DFT results

| formula | system | theory | remark | min E_seg vs. substitutional solute in bulk Ir (E_seg < 0: segregation favored) [eV] |
|---|---|---|---|---|
| Co at the Σ3 (112)[1-10] symmetric tilt grain boundary in fcc Ir | one solute atom per 0.72 nm² | RPBE | the same calculation in r2SCAN missed its lab check | -0.10 |